Calculations on the reaction [C5H9O2]* + Ru(tmm)(CO)3 → [C5H9O2]Ru(tmm)(CO)2* + CO (Ru(tmm)(CO)3 = tricarbonyl(trimethylenemethane)ruthenium) at a full inhibitor layer of pivalic acid (bound by tBuCOOH + OH* → C5H9O2* + H2O; 2.8 per nm²), less one molecule per cell, on amorphous SiO₂ with 4.1 OH/nm² (at a gas pressure of 10 Pa, in a 1.45 nm² simulation cell) with transition-state theory on optB88-vdW//r2SCAN+rVV10 (remark: not checked against measurements; an unconfirmed saddle; one patch of a glass that a learned potential made; the slab has a lower form; with estimated vibrations) yield a log10 of the net rate per site in s⁻¹ at 150 °C, ignoring competing reactions of -10.7, a log10 of the net rate per site in s⁻¹ at 250 °C, ignoring competing reactions of -8.8 and a log10 of the net rate per site in s⁻¹ at 350 °C, ignoring competing reactions of -7.5.